{"compound": "α-cristobalite SiO₂(101) surface with 4.9 single silanol groups per nm²", "system": "band of the Hf-O stretch of OH bonded to Hf (mixed with the bend of OH bonded to Hf; the 3rd highest in wavenumber of 3 such; 2 modes per cell) at the reacting site before the step Hf-O-H* + InMe3 → Hf-O-InMe2* + CH4 (earlier: HfCl4 binds at O-H and loses Cl as HCl, then H2O replaces the grafted group's Cl with OH, releasing HCl (three times)), A_cell = 1.6 nm²", "method": "PBEsol", "remark": "not checked against measurements; rough, from few k-points", "infrared intensity (per cell, summed over both in-plane directions) [km/mol]": 410}
{"compound": "single Rh_Al defect 5.3 Å beneath the Al-terminated Al₃Ta(110) surface", "method": "rev-vdW-DF2", "height of Rh above the clean surface's top atoms [Å]": -5.37, "displacement of Rh from the lattice site [Å]": 0.03, "distance from Rh to the nearest Al [Å]": 2.62, "distance from Rh to the nearest Ta [Å]": 2.90, "Bader charge of Rh [e]": -2.21, "largest displacement of a host atom [Å]": 0.15}
{"compound": "Si(111) covered with hydrogen except at the reacting site", "system": "band of the symmetric Si-H stretch of SiH2 bonded to Cl and Si (one mode per cell) at the reacting site after the step SiH2Cl2(g) → SiH2Cl* + Cl* (at two neighbouring top atoms (bare Si and bare Si)), A_cell = 1.2 nm²", "method": "PBEsol", "remark": "not checked against measurements; the product may have lower forms; rough, from few k-points", "infrared intensity (per cell, summed over both in-plane directions) [km/mol]": 75}
{"compound": "gas-phase reaction between RuH₂(PF₃)₄ and atomic H yielding RuH(PF₃)₄ and H₂ by abstraction", "method": "ωB97X-D3(BJ)", "reaction entropy at 298 K and 1 bar [J/(mol K)]": 20.5, "zero-point contribution to the reaction enthalpy [kJ/mol]": 4.0}
{"compound": "HfZrO₄", "space_group": "#7", "system": "complex formed by zirconium-site aluminum and hafnium-site titanium (Al(Zr)–Ti(Hf)), polar orthorhombic phase, Hf and Zr in alternate (001) planes, charge 0, spin 1/2, about C1 symmetry, nucleus: Zr with 7 O at 2.03 to 2.30 Å, 3.69 Å from the atom with the most spin", "method": "HSE06", "remark": "a lower, rearranged state exists; the isotropic part is numerically unsure by about 3 MHz; the isotropic part lacks core polarization", "isotropic ⁹¹Zr hyperfine coupling a [MHz]": 2.00}
{"compound": "alpha-quartz GeO₂", "space_group": "#152", "system": "germanium-site hafnium (Hf(Ge)), charge +1, spin 1/2, about C1 symmetry, nucleus: Ge with 4 O at 1.71 to 1.85 Å, 1.85 Å from the atom with the most spin", "method": "PBEsol on HSE06 geometries", "quadrupole coupling eQVzz/h of ⁷³Ge [MHz]": -44.8, "net spin on the atom (in its Voronoi cell) [electrons]": -0.007}
{"compound": "indium zinc oxide (amorphous, 2 In per 1 Zn)", "system": "In atom (bonded to 5 O; 3.81 Å from the defect) at interstitial H (charge -1; as H on metal; nearest metals Zn at 1.6 Å, Zn at 1.8 Å, Zn at 2.9 Å, In at 2.9 Å and In at 3.1 Å)", "method": "LAK on r2SCAN geometries", "remark": "such values missed their lab check, which had only other elements; a learned potential made the glass; usually not the lowest form at this charge", "quadrupole coupling C_Q of ¹¹⁵In [MHz]": -248}
{"compound": "SiH₃SiHSiH₃* on acac-precovered NiSi(111) (mixed Ni–Si termination, 1.9 acac ligands/nm²)", "system": "1.54 nm² cell, acac: acetylacetonate", "method": "RPBE//rev-vdW-DF2", "remark": "the same calculation in rev-vdW-DF2 missed its lab check on clean surfaces", "formation energy (against SiH4(g) and H2(g)) [eV]": 0.40}
{"compound": "Si_Al near the a-Al₂O₃/a-InGaZnO₄ interface", "system": "site in the amorphous Al₂O₃ film, 0.5 Å off interface 2, CN = 4 (O)", "method": "r2SCAN", "remark": "one site in one model; shallow levels aren't counted", "stable charge across the gap of amorphous InGaZnO4 [e]": 1}
{"compound": "Hf₀.₅Zr₀.₅O₂ (orthorhombic, (100) orientation) on SiO₂ (amorphous)", "system": "Zr atom (bonded to 6 O at 2.05 to 2.26 Å and 1 Si at 2.83 Å; 4.0 Å from the defect's centre; 1.4 Å into the orthorhombic Hf0.5Zr0.5O2 from the interface) at an O vacancy with added H (charge -1; 0.3 Å into the amorphous SiO2 from the interface) in a stack", "method": "HSE06 ΔSCF", "remark": "atoms' shifts narrowly missed their lab check; one small model of the interface; the alloy is an ordered stand-in; atoms move off their sites", "core-level Zr 3d binding-energy shift (relative to the mean line inside the orthorhombic Hf0.5Zr0.5O2 without the defect) [eV]": -0.46}
{"compound": "amorphous In-Ga-Zn-O (In:Ga:Zn = 5:1:3)", "system": "O atom (bonded to 3 In and 1 Zn; to 2 In and 1 Zn without the defect; 2.75 Å from the defect) at an O vacancy with one H 3.7 Å away (charge +1; as H on metal; the missing O was bonded to 3 In and 1 Zn; the metals nearest to the vacant site are Zn at 1.6 Å, In at 2.1 Å, In at 2.6 Å, Zn at 3.0 Å and In at 3.0 Å)", "method": "r2SCAN", "remark": "such values missed their lab check; a learned potential made the glass", "quadrupole coupling C_Q of ¹⁷O [MHz]": -2.24, "field-gradient asymmetry η": 0.17}
{"compound": "reconstructed, initially clean β-Si₃N₄(0001) surface with 12.0 adsorbed Cl atoms per nm²", "system": "A = 1.50 nm² per surface cell", "method": "r2SCAN+rVV10", "remark": "a rebuilt layer, which a real surface needn't reach", "mean Bader charge (added Cl bonded to 1 Si) [e]": -0.77, "mean Cl-Si bond length (added Cl bonded to 1 Si) [Å]": 2.025}